Calculated properties

rVV10 gives Cl1 I5 Ir2 P3 Rh1 in Cm, No. 8 a formation energy of -0.50 eV per atom.
DFT (LDA) predicts that K2 Nb1 O6 Ru1 in P4/mmm, No. 123 (remark: doubtful: it includes the strain energy of another functional's geometry) has a formation energy of -2.23 eV per atom.
AM05 predicts that Cu1 Ga1 Se1 Te1 in Cc, No. 9 (remark: doubtful: it includes the strain energy of another functional's geometry) has a formation energy of -0.32 eV per atom.
vdW-DF2 gives Al1 C4 Hf2 Zr1 in Pmmm, No. 47 a formation energy of -0.56 eV per atom.